First-principles data

Calculations on a (112̄0)-oriented MoIr surface (P6̄m2, #187) (6.9 Å thick) with PW91 yield a DOS within ~0.2 eV of EF of 1.108 states/eV per atom.
With DFT-PBEsol, we obtain for RhCo (R3̄m, #166) a DOS within ~0.2 eV of EF of 1.516 states/eV per atom, an average band velocity magnitude at EF of 3.552 10⁵ m/s, a spin polarization around the Fermi energy of -18.80 % and a max. atomic spin moment ms of 1.778 μB.
With DFT-PBEsol, we obtain for a (001)-oriented Au surface (I4/mmm, #139) (8.6 Å thick) (remark: doubtful) a DOS within ~0.2 eV of EF of 0.331 states/eV per atom.
With revPBE, we obtain for the (10-10) surface of Mg5In (P-62m) (4.8 Å film) (remark: doubtful) a DOS within ~0.2 eV of EF of 0.620 states/eV per atom.
Calculations on a (001)-oriented CoPt surface (P2/m, #10) (19.4 Å thick) with DFT-PBEsol yield a DOS within ~0.2 eV of EF of 1.135 states/eV per atom, a spin polarization around the Fermi energy of -58.46 % and a max. atomic spin moment ms of 1.925 μB.
Calculations on a (101̄0)-oriented ZrTi surface (P3̄m1, #164) (7.9 Å thick) with DFT-PBEsol yield a DOS within ~0.2 eV of EF of 1.484 states/eV per atom.
Calculations on HfTiSi2 (P21/m) with DFT-r2SCAN yield a DOS within ~0.2 eV of EF of 0.249 states/eV per atom.
With DFT (LDA), we obtain for a (010)-oriented HfTa₃ surface (Cmmm, #65) (4.7 Å thick) a DOS within ~0.2 eV of EF of 1.760 states/eV per atom.
Calculations on a (001)-oriented rutile-type WO₂ surface (8.0 Å thick) with DFT-PBE yield a DOS within ~0.2 eV of EF of 0.488 states/eV per atom.
With DFT-PBEsol, we obtain for TaNbN (P4/nmm, #129) a DOS within ~0.2 eV of EF of 0.539 states/eV per atom.
With DFT-PBEsol, we obtain for Ge₇C (P3m1, #156) a DOS within ~0.2 eV of EF of 0.144 states/eV per atom, an arithmetic mean of the Voigt and Reuss shear moduli of 47.50 GPa, an E_VRH of 118.9 GPa, a stiffness matrix element C11 of 138.9 GPa, a stiffness matrix element C12 of 55.28 GPa and a stiffness matrix element C13 of 34.02 GPa.
With PW91, we obtain for the (110) surface of rock-salt ZrC (Fm-3m) (8.3 Å film) a DOS within ~0.2 eV of EF of 0.458 states/eV per atom.
With PW91, we obtain for a (100)-oriented SnSb surface (P4/mmm, #123) (9.3 Å thick) a DOS within ~0.2 eV of EF of 0.566 states/eV per atom.
Calculations on a two-dimensional crystal of CuSnO₂ (P4mm, #99) (3-layer) with rev-vdW-DF2 (remark: doubtful) yield a DOS within ~0.2 eV of EF of 0.299 states/eV per atom.
Calculations on a (010)-oriented TiTaAl₆ surface (C2/m, #12) (7.6 Å thick) with DFT-PBEsol yield a DOS within ~0.2 eV of EF of 0.636 states/eV per atom.
Calculations on the (010) surface of MoP2 (Cmc21) (16.7 Å film) with DFT-PBEsol yield a DOS within ~0.2 eV of EF of 0.244 states/eV per atom.